Calculated properties

Crystal	Space group	System	Theory	Remark	Result
CH<sub>3</sub>CH<sub>2</sub>I(a) → CH<sub>2</sub>CH<sub>2</sub>I(a) + H(a) on Ru(0001) precovered with 1.3 2,3-dimethylbutadiene/nm²	-	1.59 nm² cell, dmbd: 2,3-dimethylbutadiene	rev-vdW-DF2	a reactant or product has no intact minimum; further bonds break past the saddle	stretched C-H bond length in the TS geometry (bond breaking) 1.17 Å; magnitude of the imaginary vibrational wavenumber at the saddle point, slab kept rigid 79 1/cm; total net Bader charge of the adsorbed species in the TS geometry -0.09 e; zero-point energy correction to the forward activation energy -0.10 eV
monoclinic Al<sub>7</sub>BN<sub>8</sub>	Cm	Au incorporated on the B sublattice, ordered structure, atoms exchanged with the bulk elements	r2SCAN with HSE06 band edges	not converged with the cell's size; not checked against measurements	formation energy with the Fermi level at midgap 4.33 eV; most stable charge state with the Fermi level at midgap -2 e
wurtzite ZnO with Ce on 2.08% of the cation sites and compensating vacancies on 2.08% of the cation sites	-	stress-free, one quasi-random Zn46CeO48 cell, single domain	DFT-LDA	not checked against measurements	stiffness matrix element C11 195 GPa; stiffness matrix element C12 121 GPa; stiffness matrix element C13 109 GPa; stiffness matrix element C33 225 GPa; stiffness matrix element C44 33 GPa
gaseous Mo(NtBu)2H	-	name: bis(tert-butylimido)hydridomolybdenum	G0W0@ωB97X-D3(BJ)//ωB97X-D3(BJ)	not checked against measurements	negative of the energy of occupied level 1 relative to vacuum, counted from the highest, degenerate levels grouped 7.2 eV; negative of the energy of occupied level 2 relative to vacuum, counted from the highest, degenerate levels grouped 8.9 eV; negative of the energy of occupied level 3 relative to vacuum, counted from the highest, degenerate levels grouped 9.0 eV; negative of the energy of occupied level 4 relative to vacuum, counted from the highest, degenerate levels grouped 9.3 eV; negative of the energy of occupied level 5 relative to vacuum, counted from the highest, degenerate levels grouped 9.9 eV; negative of the energy of occupied level 6 relative to vacuum, counted from the highest, degenerate levels grouped 10.1 eV
the reaction Si2H6* + I* → SiH3SiH2* + HI* on Mo/Si-terminated tetragonal MoSi2(110)	-	-	RPBE//rev-vdW-DF2	an adsorbate has partly split	activation barrier with respect to the separately adsorbed reactants 1.18 eV
three-coordinate Ge site (all three neighbors Si) close to the interface in SiO<sub>2</sub>-covered unstrained Si<sub>0.75</sub>Ge<sub>0.25</sub>(001)	-	0.5 Å into the Si0.75Ge0.25 from interface 2, total charge 0, reaction: Ge-H → bare Ge + H in a nearby bond	r²SCAN	one path at one site in one model; the climb out of an intermediate well exceeds this barrier; more than one step, with one saddle converged; the products have a lower arrangement; the same calculation in HSE06 missed its lab check	energy of the transition state relative to the final state 0.29 eV
(111) face of bare rhodium	-	ordered monolayer of the amine C12H27N (R-NH2 → RNH2*, R = dodecyl), 5.36 × 10¹⁴ molecules/cm², 1 per cell	r2SCAN+rVV10 on rev-vdW-DF2 geometries	this kind of calculation missed its lab check; such changes were mostly too negative	work function change upon coating -3.41 eV
H/NbSi<sub>2</sub>(10-12) (adatom, Si-terminated surface, preadsorbed CH<sub>3</sub> at 7.8 nm⁻²)	-	1.53 nm² of surface per periodic cell	optB88-vdW//rev-vdW-DF2	the same calculation in rev-vdW-DF2 missed its lab check on clean surfaces; the surface itself rearranges; may include a further rebuilding of the surface	formation energy relative to H<sub>2</sub>(g) -0.50 eV; coverage-induced change in adsorption energy from the clean surface (positive if weaker) -0.08 eV
a-Si<sub>3</sub>N<sub>4</sub> surface (4.3 NH<sub>2</sub> nm⁻², 4.3 NH nm⁻²)	-	band of the N-H stretch of NH bonded to Hf and Si (one mode per cell) at the reacting site after the step N-H* + HfCl4 → N-HfCl3* + HCl, cell covering 1.2 square nanometres	GGA-PBEsol	one small patch, and a learned potential made the glass; the product may have lower forms	d<sub>avg</sub> of the bonds involved in the stretching mode 1.023 Å
AlH<sub>2</sub>F + H<sub>2</sub> → AlH<sub>3</sub> + HF (gas-phase protonolysis)	-	-	PBE0-D3(BJ)//ωB97X-D3(BJ)	-	ΔH of reaction at 298 K 169.1 kJ/mol
Ti-substituted Pca2₁ ZrO<sub>2</sub>, 12.5% of cation sites	-	epitaxially strained to the (001) plane of the polar phase at +2% biaxial strain, in its own lowest-energy orientation, single Zr<sub>28</sub>Ti<sub>4</sub>O<sub>64</sub> SQS	GGA-PBEsol	not checked against measurements	energy relative to the polar orthorhombic Pca2_1 film -10.6 meV per formula unit
glassy AlOF	-	ligand transfer F* + SiCl(CH3)3 → Cl* + SiF(CH3)3, which hands Cl to a top Al atom (originally bonded to 4 F and 2 O), simulation cell with a 1.39 nm² cross-section parallel to the surface	r2SCAN+rVV10	this method missed its lab check on barriers; one site of one small amorphous model; the starting site has a lower form	E<sub>a</sub> from the adsorbed state 1.10 eV; transition-state energy vs. reactants at infinite separation 0.42 eV; reverse activation barrier relative to the adsorbed products 1.77 eV
a Ga vacancy near the interface of Si3N4 on the polar faces of Al0.25Ga0.75N	-	5.8 Å into the Al0.25Ga0.75N from interface 1, the metal face, (0001), of Al0.25Ga0.75N against Si3N4, at a site bonded to 4 N	r²SCAN	one site in one model; the same calculation in HSE06 missed its lab check	effective U for charge state -1 0.49 eV; effective U for charge state -2 0.39 eV
melt-quenched amorphous InGaZnO<sub>4</sub> (quench rate 3 K/ps)	-	Zn atom (bonded to 4 O; to 5 O without the defect; 3.36 Å from the defect) at an O vacancy holding two H (charge 0; as two H on metals; the missing O was bonded to 2 In and 2 Zn; nearest metals In at 2.0 Å, Zn at 2.0 Å, Zn at 2.2 Å, In at 2.7 Å and Ga at 3.3 Å)	LAK on r2SCAN geometries	such values missed their lab check; a learned potential made the glass	⁶⁷Zn quadrupole coupling C_Q (eQV_zz/h) -27.1 MHz
rock salt-type AlN:Ga,Lu (8.33% Ga, 8.33% Lu, relative to all cations)	-	fully relaxed, single Al<sub>40</sub>Ga<sub>4</sub>Lu<sub>4</sub>N<sub>48</sub> SQS	HSE06 on r2SCAN+rVV10 geometries	the same calculation in r2SCAN+rVV10 missed its lab check	E − E<sub>wz</sub> 358.5 meV per formula unit
alpha-Al<sub>2</sub>O<sub>3</sub>	R-3c	oxygen divacancy (Va<sub>O</sub>–Va<sub>O</sub>), net magnetization 1 μB (q = +1), 0 μB (q = 0)	HSE	-	configuration coordinate displacement ΔQ for the +1/0 transition 1.56 amu^½ Å; largest shift in atomic position between the relaxed +1 and 0 charge states 0.15 Å
gas-phase protolysis Si(CH<sub>3</sub>)<sub>2</sub>(N(CH<sub>3</sub>)<sub>2</sub>)(OCH<sub>3</sub>) + CH<sub>3</sub>OH → Si(CH<sub>3</sub>)(N(CH<sub>3</sub>)<sub>2</sub>)(OCH<sub>3</sub>)<sub>2</sub> + CH<sub>4</sub>	-	-	transition-state theory with Eckart tunneling on PBE0-D3(BJ)//ωB97X-D3(BJ)	the same calculation in ωB97M-V missed its lab check on rates	log10 k at 100 °C (high-pressure limit, k in cm³ molecule⁻¹ s⁻¹) -38.9; log10 k at 200 °C (high-pressure limit, k in cm³ molecule⁻¹ s⁻¹) -34.0; log10 k at 300 °C (high-pressure limit, k in cm³ molecule⁻¹ s⁻¹) -30.8; log10 k at 400 °C (high-pressure limit, k in cm³ molecule⁻¹ s⁻¹) -28.5
SiH<sub>2</sub>Cl<sub>2</sub>* → SiHCl<sub>2</sub>* + H* on CoSi(100) (Co/Si-terminated) with 3.2 nm⁻² of preadsorbed N,N'-dimethylacetamidinate	-	1.56 nm² cell, Me-amd: N,N'-dimethylacetamidinate	r2SCAN+rVV10//rev-vdW-DF2	the same calculation in rev-vdW-DF2 missed its lab check on clean surfaces' barriers; the layer rearranges into a lower form than its reference; the layer has a lower arrangement that the search missed; only an estimate, as no saddle converged; the slab's lower magnetic state isn't used; the top lies below the separated reactants or products	E<sub>TS</sub> − E(separately adsorbed products) 0.45 eV
As<sub>2</sub>Se<sub>3</sub> glass	-	one H2O molecule, bottleneck of one cell, d(center–nearest atom) = 2.07 Å in the unperturbed host, guest–host d<sub>min</sub> = 2.15 Å for H···Se	transition-state theory on r2SCAN+rVV10	not checked against measurements; a learned potential made the glass; may hold only below about 10^3 Pa; one of the path's saddles is unconfirmed, so the barrier may be too low; a lower path may be missing; uncertain by an order of magnitude or more; a real film may be far more permeable	log10 permeability coefficient (mol m⁻¹ s⁻¹ Pa⁻¹) for that cell at 25 °C, dilute gas -23.3
GeSe glass	-	reaction Ge-Se + HCl → Ge-Cl + H-Se of one molecule with one Ge-Se bond, at one 2.41 Å bond picked for a low transition state, with the attacked Ge bonded to 1 Se and 3 Ge, and the leaving Se to 2 Ge at an angle of 113° to the bond, at the transition state	r2SCAN+rVV10	a learned potential made the glass; the attacked bond doesn't fully break	Bader effective charge of the Ge being attacked 0.48 e; QTAIM charge of the leaving Se atom -0.34 e; Bader charge of the molecule-derived Cl -0.65 e; q<sub>Bader</sub>(transferred H) 0.11 e
amorphous In-Ga-Zn-O (In:Ga:Zn = 1:4:1)	-	14 O atoms (those within 4 Å of the defect) at an O vacancy (charge +2; the missing O was bonded to 2 Ga and 1 Zn; nearest metals Ga at 1.9 Å, Zn at 2.1 Å, Ga at 2.6 Å, Ga at 3.4 Å and Ga at 3.4 Å)	r²SCAN	not checked against measurements; a learned potential made the glass; includes a lasting rearrangement of the glass; without the cell's charged background, about 0.2 eV higher per unit of positive charge	mean O 1s ΔBE (initial state, same atoms, defective minus defect-free) 0.12 eV
amorphous In-Zn mixed oxide with a molar In-to-Zn ratio of 1:5	-	Zn atom (bonded to 4 O; 3.43 Å from the defect) at an O vacancy holding two H (charge +2; as one H on metal and a hydroxyl; the missing O was bonded to 4 Zn; nearest metals Zn at 1.7 Å, Zn at 2.0 Å, Zn at 2.2 Å, Zn at 2.6 Å and In at 3.1 Å)	HSE06 on r2SCAN geometries	such values missed their lab check; a learned potential made the glass; includes a lasting rearrangement of the glass	⁶⁷Zn quadrupole coupling C_Q (eQV_zz/h) 18.9 MHz
monoclinic ZrO<sub>2</sub>	P2<sub>1</sub>/c	C–C complex (C<sub>O</sub>–C<sub>O</sub>), charge +1, spin 1/2, on the O site with 3 Zr at a mean 2.09 Å and the O site with 3 Zr at a mean 2.09 Å, about C1 symmetry, nucleus: Zr with 6 O at 2.04 to 2.29 Å and 1 C at 2.36 Å, 3.27 Å from the atom with the most spin	DD-PBE0 on HSE06 geometries	not checked against measurements	quadrupole interaction constant eQV_zz/h for zirconium-91 -26.5 MHz
the reaction Ru(tmm)(CO)3* → Ru(CO)3* + tmm* on Al-terminated RuAl(100) precovered with 16.1 H per nm²	-	1.61 nm² cell, tmm: trimethylenemethane	harmonic transition-state theory on optB88-vdW//rev-vdW-DF2	the same calculation in rev-vdW-DF2 missed its lab check on clean surfaces' barriers; DFT didn't follow the whole path; may be too fast, as any rise to the separated fragments isn't counted	log10 of the forward rate constant in s⁻¹ at 200 °C 13.0; log10 of the forward rate constant in s⁻¹ at 300 °C 13.1; log10 of the forward rate constant in s⁻¹ at 400 °C 13.1; log10 of the reactive uptake coefficient at 300 °C, excluding site blocking by the layer 0.0